Simulation summary

According to LAK on r²SCAN geometries, a Ga atom (bonded to 4 O; 3.47 Å from the defect) at interstitial H (charge -1; as H on metal; nearest metals Zn at 1.7 Å, In at 1.8 Å, In at 2.7 Å, Zn at 3.3 Å and In at 3.4 Å) in In-Ga-Zn oxide (amorphous, 1:3:6 metal atomic ratio) (remark: such values missed their lab check; a learned potential made the glass; usually not the lowest form at this charge) has a ⁷¹Ga QCC (C_Q) of -14.4 MHz.